Calculations on La1 N2 P1 (space group C2/c) with HSE06 yield a calculated min. direct gap of 2.58 eV.
In the lab, Al0.5In0.5P (alloy, F-43m) shows a smallest direct gap of 2.61 eV (film, 6e+17 carriers per cm³, p-type cladding layer in laser structure, photoreflectance). With HSE06, we obtain for InAlP2 (space group P-4m2) a calculated min. direct gap of 2.47 eV.